Compound  Symmetry  Case  Method  Remark  Conduction band minimum below the vacuum level [eV]  expt.
(010) Sc3Li2NaN3Cl3 surface  Cm  film 15.0 angstroms in thickness  r²SCAN  -  1.9  -
(11-20) scandium aluminate surface  R3c  film 7.7 angstroms in thickness  PBE  -  2.9  -
(11-20) InBP2 surface  R3m  film 7.3 angstroms in thickness  LDA  -  4.7  -
BiLaO2I2  -  two-dimensional (2D) nanosheet  HSE06@PBE  doubtful  4.6  -
(100) zirconia surface  Pca21  film 10.6 angstroms in thickness  PBE0@PBE  -  2.3  ZrO2 (phase not stated): electron affinity 2.07 eV
(11-20) ZnCdMg2O4 surface  R-3m  film 7.7 angstroms in thickness  PBE+D3(BJ)  -  4.2  -
(001) silicon surface  -  17.8-Å-thick slab passivated with hydrogen  HSEsol  -  3.8  -
(110) silicon ditelluride surface  I-42d  film 11.1 angstroms in thickness  PBEsol  -  4.5  -
SnPtS4  P2/m  sheet, 2 layers  PW91  -  4.8  -
boron nitride  P-6m2  two-dimensional (2D) nanosheet, 2 ML  HSE06@PBE  doubtful  1.0  BN (cubic, F-43m): electron affinity -0.3 eV
magnesium oxide  -  (001)-cut slab, t ≈ 8 Å, outermost Mg atoms replaced with Zn  r²SCAN  -  3.1  -
(110) zinc-blende SiGe surface  -  6.0-Å-thick slab passivated with hydrogen  PW91  -  3.1  -